First-principles data

1. Nb2CuAs in P21/m: r2SCAN dNN(Cu–As) 2.34 Å, dNN(Nb–Cu) 2.59 Å, dNN(Nb–As) 2.65 Å
2. manganese borohydride in P-4n2: r2SCAN dNN(B–H) 1.22 Å, dNN(Mn–H) 2.05 Å